B2 rhodium aluminide (#221) was studied in DFT (PBEsol), where its C44 equals 120.2 GPa, its isotropic Poisson ratio (VRH) equals 0.297, its polycrystalline longitudinal sound velocity equals 6.501 km/s, its shear sound speed (polycrystalline) equals 3.495 km/s and its elastic Debye temperature θ_D equals 492.5 K.
Within DFT-LDA, LiPt4Au2Cd (Pmmm) is found to have an average volume per atom of 15.3 Å3/atom.